* CaPdIn4 (space group Cmcm): phonons alone in r²SCAN, at 300 K mean free path of electrons at 300 K in r2SCAN, with any correction for spin-orbit coupling 10.6 nm, phonon-limited resistivity at 300 K 15.88 μΩ cm
* Ti2BN (space group Cmcm): phonons alone in r²SCAN, at 300 K mean free path of electrons at 300 K in r2SCAN, with any correction for spin-orbit coupling 6.5 nm, phonon-limited resistivity at 300 K in r2SCAN, with any correction for spin-orbit coupling 28.42 μΩ cm
* Ta4GaC2 (space group Cmcm): the Boltzmann equation for a metal (on r²SCAN's electron-phonon coupling, with PBEsol's spin-orbit correction) mean free path of electrons at 300 K in r2SCAN, with any correction for spin-orbit coupling 4.9 nm, phonon-limited resistivity at 300 K in r2SCAN, with any correction for spin-orbit coupling 51.09 μΩ cm, resistivity at 300 K of a square wire 8 nm wide in r2SCAN, with any correction for spin-orbit coupling 50.9 μΩ cm, Drude lifetime of the electrons at 300 K in r2SCAN, with any correction for spin-orbit coupling 10.4 fs, ratio of the highest to the lowest resistivity by direction 2.41, phonon-limited resistivity at 300 K along the best direction 34.66 μΩ cm
* BiPd2Te2 (space group P63/mmc): the Boltzmann equation for a metal (on r²SCAN's electron-phonon coupling, with PBEsol's spin-orbit correction) mean free path of electrons at 300 K in r2SCAN, with any correction for spin-orbit coupling 4.7 nm, phonon-limited resistivity at 300 K in r2SCAN, with any correction for spin-orbit coupling 40.82 μΩ cm, resistivity at 300 K of a square wire 8 nm wide in r2SCAN, with any correction for spin-orbit coupling 51.9 μΩ cm, Drude lifetime of the electrons at 300 K in r2SCAN, with any correction for spin-orbit coupling 7.9 fs, ratio of the highest to the lowest resistivity by direction 1.72, phonon-limited resistivity at 300 K along the best direction 35.14 μΩ cm